DFT results

With r2SCAN+rVV10, we obtain for MoF6 adsorbed on hydroxylated α-Al2O3(0001) with 15.3 × 10¹⁴ bridging OH per cm² (molecular adsorption, coverage 0.73 nm⁻²) (remark: a bond of the surface opens) a net atoms-in-molecules (Bader) charge on the adsorbate of -0.43 e and a VL shift upon adsorption of 1.43 eV.
Calculations on atomic hydrogen adsorbed on molybdenum (110) with bromine preadsorbed at 3.6 atoms/nm² (supercell area of 1.12 nm²) with rev-vdW-DF2 yield a net QTAIM charge on the adsorbate of -0.45 e, a ΔΦ (after minus before adsorption) of 0.01 eV and a wavenumber of the stiffest harmonic adsorbate mode of 1180 cm-1.
Calculations on EtOH adsorbed on aminated monoclinic HfO2(001), with 3.8 bridging NH2 and 3.8 bridging OH per nm² (molecular adsorption, coverage 0.95 nm⁻²) with r2SCAN+rVV10 (remark: the surface is metastable, as it has a lower form) yield a net atoms-in-molecules (Bader) charge on the adsorbate of 0.01 e and a VL shift upon adsorption of -0.59 eV.
Calculations on AlHMe2 adsorbed on bare cubic TaN(100), distorted (molecular adsorption, coverage 0.65 nm⁻²) with r2SCAN+rVV10 (remark: the thin slab distorts; the surface is metastable, as it has a lower form) yield a net atoms-in-molecules (Bader) charge on the adsorbate of 0.18 e and a change in surface work function due to the adsorbate of -0.04 eV.
Calculations on HfCl4 adsorbed on H-terminated Si(100)-(2×1) with one H per dimer atom (molecular adsorption, coverage 0.85 nm⁻²) with r2SCAN+rVV10 yield a net atoms-in-molecules (Bader) charge on the adsorbate of -0.05 e and a VL shift upon adsorption of 0.40 eV.
Calculations on pyridine adsorbed on bare β-Mo2N(001) (molecular adsorption, coverage 0.69 nm⁻²) with r2SCAN+rVV10 (remark: the surface is metastable, as it has a lower form) yield a net atoms-in-molecules (Bader) charge on the adsorbate of -1.09 e and a change in surface work function due to the adsorbate of -0.08 eV.
With rev-vdW-DF2, we obtain for Ru(C6H6)(chd) adsorbed on Ru(0001) precovered with 10.1 H per nm² (1.59 nm² cell, chd: 1,3-cyclohexadiene) (remark: the search may have missed a lower arrangement of the layer) a net QTAIM charge on the adsorbate of -0.11 e, a ΔΦ (after minus before adsorption) of -1.03 eV and a wavenumber of the stiffest harmonic adsorbate mode of 3086 cm-1.
Calculations on SiClN(C(CH3)(NCH(CH3)2))(CH(CH3)2) adsorbed on a NiSi2(111) slab terminated by Si atoms with rev-vdW-DF2 yield a net QTAIM charge on the adsorbate of -0.25 e, a ΔWF on adsorption, 1.54 nm² per adsorbate of -1.13 eV and a wavenumber of the stiffest harmonic adsorbate mode of 3102 cm-1.
Calculations on atomic N adsorbed on Si-terminated PtSi(011) (axes b < a < c) with rev-vdW-DF2 (remark: the surface itself rearranges) yield a net QTAIM charge on the adsorbate of -1.92 e, a ΔWF on adsorption, 1.58 nm² per adsorbate of 0.19 eV and a wavenumber of the stiffest harmonic adsorbate mode of 679 cm-1.
With r2SCAN+rVV10, we obtain for HCl/O-terminated TiN(111), the O filling every site of the would-be next N layer (molecular adsorption, coverage 1.08 nm⁻²) (remark: an idealized termination) a net atoms-in-molecules (Bader) charge on the adsorbate of -0.01 e and a change in surface work function due to the adsorbate of 0.49 eV.
With rev-vdW-DF2, we obtain for NiCl adsorbed on Al/Ni-terminated NiAl(110) precovered with 6.4 CH per nm² (0.94 nm² cell) (remark: the surface itself rearranges; the layer rearranges into a lower form than its reference) a net QTAIM charge on the adsorbate of -0.48 e, a ΔΦ (after minus before adsorption) of 0.19 eV and a wavenumber of the stiffest harmonic adsorbate mode of 325 cm-1.
With rev-vdW-DF2, we obtain for SiHI2 adspecies on the Si termination of Mo3Si(110) (remark: some starts fell apart, so it may be short-lived) a net QTAIM charge on the adsorbate of -0.29 e, a ΔWF on adsorption, 1.35 nm² per adsorbate of -0.03 eV and a wavenumber of the stiffest harmonic adsorbate mode of 2056 cm-1.
With r2SCAN+rVV10, we obtain for AlMe2Cl adsorbed on α-cristobalite SiO2(101) with 4.9 NH2 per nm² (molecular adsorption, coverage 0.61 nm⁻²) (remark: the surface is metastable, as it has a lower form) a net atoms-in-molecules (Bader) charge on the adsorbate of -0.01 e and a VL shift upon adsorption of 1.00 eV.
Calculations on CH3NH adspecies on the Si termination of NbSi2(10-12) with rev-vdW-DF2 yield a net QTAIM charge on the adsorbate of -0.70 e, a ΔWF on adsorption, 1.53 nm² per adsorbate of -0.47 eV and a wavenumber of the stiffest harmonic adsorbate mode of 3343 cm-1.
With r2SCAN+rVV10, we obtain for CHF3 adsorbed on a free monolayer of MoS2 (coverage 0.72 per nm², intact) a net atoms-in-molecules (Bader) charge on the adsorbate of -0.02 e and a VL shift upon adsorption of 0.21 eV.
Calculations on the Rh(C2H4)F5 adsorbate on Rh(111) with rev-vdW-DF2 (remark: some starts fell apart, so it may be short-lived) yield a net QTAIM charge on the adsorbate of -1.13 e, a ΔWF on adsorption, 1.01 nm² per adsorbate of 0.75 eV and a wavenumber of the stiffest harmonic adsorbate mode of 3157 cm-1.
Calculations on BF3 adsorbed on hydroxylated bixbyite Y2O3(111), with 3.1 bridging OH per nm² (coverage 0.52 per nm², intact) with r2SCAN+rVV10 yield a net atoms-in-molecules (Bader) charge on the adsorbate of -0.10 e and a VL shift upon adsorption of 0.54 eV.
Calculations on Co(CO)/CoSi2(111) (Si-terminated, Si precoverage 16.1 nm⁻²) (supercell area of 1.12 nm²) with rev-vdW-DF2 yield a net QTAIM charge on the adsorbate of -0.46 e, a ΔΦ (after minus before adsorption) of 0.24 eV and a wavenumber of the stiffest harmonic adsorbate mode of 1992 cm-1.
With r2SCAN+rVV10, we obtain for Cl2 adsorbed on bare MgO(100) (coverage 0.71 per nm², intact) a net atoms-in-molecules (Bader) charge on the adsorbate of -0.32 e and a VL shift upon adsorption of 0.80 eV.
Calculations on B2H6 on the 0.5 ML threefold-O (2×1) precovered W(110) surface (molecular adsorption, coverage 0.88 nm⁻²) with r2SCAN+rVV10 (remark: at best metastable, as a reacted form is lower in r2SCAN+rVV10) yield a net atoms-in-molecules (Bader) charge on the adsorbate of 0.03 e and a change in surface work function due to the adsorbate of -0.44 eV.
With r2SCAN+rVV10, we obtain for 1,3-dimethylimidazol-2-ylidene adsorbed on bare monoclinic WO3(001) (molecular adsorption, coverage 0.92 nm⁻²) (remark: a self-trapped state could be lower; the gap nearly closes, so it's sensitive to the cell and method) a net atoms-in-molecules (Bader) charge on the adsorbate of 1.45 e, a VL shift upon adsorption of -2.14 eV and an absolute Hirshfeld spin moment of the adsorbate of 0.00 Bohr magnetons.
With r2SCAN+rVV10, we obtain for AlN(0001) with OH on three of every four top Al atoms and H2O on the fourth, with adsorbed H2S (molecular adsorption, coverage 1.00 nm⁻²) (remark: the slab has an unscreened polarization field; the surface is metastable, as it has a lower form) a net atoms-in-molecules (Bader) charge on the adsorbate of 0.01 e and a VL shift upon adsorption of 0.13 eV.
With r2SCAN+rVV10, we obtain for SiMe2(NMe2)2 adsorbed on a free monolayer of h-BN (coverage 0.74 per nm², intact) a net atoms-in-molecules (Bader) charge on the adsorbate of 0.00 e and a VL shift upon adsorption of -0.10 eV.
With rev-vdW-DF2, we obtain for CH2NCH adsorbed on Si-terminated tetragonal MoSi2(112) a net QTAIM charge on the adsorbate of -1.62 e, a ΔWF on adsorption, 1.24 nm² per adsorbate of -0.52 eV and a wavenumber of the stiffest harmonic adsorbate mode of 3014 cm-1.